DFT results

| compound | system | functional | result |
|---|---|---|---|
| gaseous Ga(iPr)3⁻ | doublet, anion of: triisopropylgallium | ωB97X-D3(BJ) | Ga(center)–C(ligand) distance 2.054 Å; narrowest C–Ga–C angle 108 °; max. bond angle C-Ga-C 112 ° |
| gaseous GaMe2(NSi2H6)⁻ | doublet, anion of: (disilylamido)dimethylgallium | ωB97X-D3(BJ) | Ga(center)–C(ligand) distance 2.027 Å; gallium–nitrogen distance 1.998 Å; bond angle ∠(C–Ga–C) 112 °; θ(C–Ga–N) 106 ° |
| gaseous GaMe3(NCMe) | NCMe: acetonitrile | PBE0-D3(BJ) | d_Ga-C (central atom-ligand bond) 1.979 Å; d_Ga-N (central atom-ligand bond) 2.228 Å; IAO partial charge of the central Ga atom 0.85 e; q(Ga) of the central atom from Bader analysis 1.38 e |
| gaseous GaMe(OH2)⁺ | doublet, cation of: aqua(methyl)gallium | ωB97X-D3(BJ) | gallium–carbon distance 1.997 Å; gallium–oxygen distance 2.109 Å; θ(C–Ga–O) 103 ° |